Computed values

HSEsol gives a neutral ruthenium antisite on the yttrium site (12-fold site) in Ga2 Ru1 Y6 in No. 157 (27-atom cell) (remark: doubtful: the average over energy may be far from the value at the Fermi level itself, and can even change the other way) a density of states within about 0.4 eV of the Fermi level of 0.615 states/eV per atom. r²SCAN gives a neutral lithium interstitial defect in rock-salt gallium phosphide (32-atom cell, Ga-rich) a formation energy of -0.55 eV.